Simulation summary

RbPaTe2Cl [P21/m] was studied in r2SCAN+rVV10, where its mean Bader basin volume (Rb) equals 29.3 Å³, its mean Bader basin volume (Pa) equals 22.9 Å³, its mean Bader basin volume (Te) equals 49.8 Å³ and its mean Bader basin volume (Cl) equals 37.0 Å³.
Within r2SCAN+rVV10, NaLi<sub>2</sub>ScBr<sub>6</sub> [C2] is found to have a mean Bader basin volume (Na) of 9.3 Å³, a mean Bader basin volume (Li) of 3.8 Å³, a mean Bader basin volume (Sc) of 10.3 Å³ and a mean Bader basin volume (Br) of 38.6 Å³.
Zr2Co3Ge4 [Cmce] was studied in r2SCAN, where its mean Bader basin volume (Zr) equals 13.8 Å³, its mean Bader basin volume (Co) equals 12.7 Å³ and its mean Bader basin volume (Ge) equals 16.2 Å³.
Within r2SCAN+rVV10, Bi<sub>9</sub>I<sub>2</sub> [P2<sub>1</sub>/m] is found to have a mean Bader basin volume (Bi) of 35.4 Å³ and a mean Bader basin volume (I) of 44.9 Å³.
Within r2SCAN+rVV10, Ba<sub>2</sub>CdPuS<sub>5</sub> [Cmc2<sub>1</sub>] is found to have a mean Bader basin volume (Ba) of 26.2 Å³, a mean Bader basin volume (Cd) of 19.4 Å³, a mean Bader basin volume (Pu) of 19.1 Å³ and a mean Bader basin volume (S) of 29.6 Å³.
Within r2SCAN, Ni<sub>8</sub>AlP<sub>2</sub> [Immm] is found to have a mean Bader basin volume (Ni) of 11.2 Å³, a mean Bader basin volume (Al) of 4.9 Å³ and a mean Bader basin volume (P) of 12.6 Å³.
Ba2Rh4Sn3Bi [P-4m2] was studied in r2SCAN, where its mean Bader basin volume (Ba) equals 25.3 Å³, its mean Bader basin volume (Rh) equals 23.4 Å³, its mean Bader basin volume (Sn) equals 22.7 Å³ and its mean Bader basin volume (Bi) equals 25.4 Å³.
Within r2SCAN, La<sub>2</sub>RuCu [Amm2] is found to have a mean Bader basin volume (La) of 23.8 Å³, a mean Bader basin volume (Ru) of 26.3 Å³ and a mean Bader basin volume (Cu) of 21.2 Å³.
Ti<sub>4</sub>Nb<sub>2</sub>Sn<sub>3</sub>C<sub>3</sub> [C2/c] was studied in r2SCAN, where its mean Bader basin volume (Ti) equals 9.9 Å³, its mean Bader basin volume (Nb) equals 14.1 Å³, its mean Bader basin volume (Sn) equals 25.0 Å³ and its mean Bader basin volume (C) equals 13.0 Å³.
Zn<sub>2</sub>InSb<sub>2</sub> [I4/mmm] was studied in r2SCAN+rVV10, where its mean Bader basin volume (Zn) equals 16.0 Å³, its mean Bader basin volume (In) equals 27.5 Å³ and its mean Bader basin volume (Sb) equals 31.6 Å³.
Within r2SCAN, ScTiFe<sub>4</sub> [F-43m] is found to have a mean Bader basin volume (Sc) of 10.6 Å³, a mean Bader basin volume (Ti) of 11.8 Å³ and a mean Bader basin volume (Fe) of 15.3 Å³.
Na<sub>3</sub>Ca<sub>2</sub>PaSe<sub>6</sub> [C2/m] was studied in r2SCAN+rVV10, where its mean Bader basin volume (Na) equals 9.6 Å³, its mean Bader basin volume (Ca) equals 13.7 Å³, its mean Bader basin volume (Pa) equals 19.8 Å³ and its mean Bader basin volume (Se) equals 38.6 Å³.
Within r2SCAN, Y<sub>5</sub>Ni<sub>19</sub> [R-3m] is found to have a mean Bader basin volume (Y) of 14.2 Å³ and a mean Bader basin volume (Ni) of 13.5 Å³.
OsBr6F2 [P21/c] was studied in r2SCAN+rVV10, where its mean Bader basin volume (Os) equals 14.2 Å³, its mean Bader basin volume (Br) equals 31.8 Å³ and its mean Bader basin volume (F) equals 16.0 Å³.
Within r2SCAN+U, Tl<sub>3</sub>SnV<sub>2</sub>F<sub>9</sub> [P-3m1] is found to have a mean Bader basin volume (Tl) of 27.4 Å³, a mean Bader basin volume (Sn) of 18.0 Å³, a mean Bader basin volume (V) of 10.0 Å³ and a mean Bader basin volume (F) of 14.0 Å³.
Ba2Ag5Zn3 [P-4m2] was studied in r2SCAN, where its mean Bader basin volume (Ba) equals 27.2 Å³, its mean Bader basin volume (Ag) equals 24.2 Å³ and its mean Bader basin volume (Zn) equals 20.1 Å³.
BaNi<sub>2</sub>Ga<sub>2</sub> [Fddd] was studied in r2SCAN, where its mean Bader basin volume (Ba) equals 26.4 Å³, its mean Bader basin volume (Ni) equals 17.4 Å³ and its mean Bader basin volume (Ga) equals 20.0 Å³.
Within r2SCAN, Pd<sub>5</sub>PtAg<sub>6</sub> [Immm] is found to have a mean Bader basin volume (Pd) of 16.3 Å³, a mean Bader basin volume (Pt) of 18.5 Å³ and a mean Bader basin volume (Ag) of 15.4 Å³.
Sr<sub>2</sub>AuZn<sub>4</sub>Al<sub>3</sub> [P-4m2] was studied in r2SCAN, where its mean Bader basin volume (Sr) equals 19.2 Å³, its mean Bader basin volume (Au) equals 27.3 Å³, its mean Bader basin volume (Zn) equals 22.6 Å³ and its mean Bader basin volume (Al) equals 17.4 Å³.
La2MnRh3Sb4 [P-4m2] was studied in r2SCAN, where its mean Bader basin volume (La) equals 22.9 Å³, its mean Bader basin volume (Mn) equals 14.9 Å³, its mean Bader basin volume (Rh) equals 21.6 Å³ and its mean Bader basin volume (Sb) equals 24.2 Å³.
Within r2SCAN, SrZn<sub>2</sub>Sn<sub>2</sub> [I4/mmm] is found to have a mean Bader basin volume (Sr) of 20.6 Å³, a mean Bader basin volume (Zn) of 20.7 Å³ and a mean Bader basin volume (Sn) of 29.6 Å³.
Within r2SCAN, Ni<sub>4</sub>Cu<sub>5</sub> [I4/mmm] is found to have a mean Bader basin volume (Ni) of 11.1 Å³ and a mean Bader basin volume (Cu) of 10.9 Å³.
Within r2SCAN, gamma-brass Ir<sub>2</sub>Zn<sub>11</sub> is found to have a mean Bader basin volume (Ir) of 19.9 Å³ and a mean Bader basin volume (Zn) of 13.0 Å³.
Ni<sub>3</sub>PaO<sub>6</sub> [R3] was studied in r2SCAN+U, where its mean Bader basin volume (Ni) equals 8.5 Å³, its mean Bader basin volume (Pa) equals 15.5 Å³ and its mean Bader basin volume (O) equals 11.5 Å³.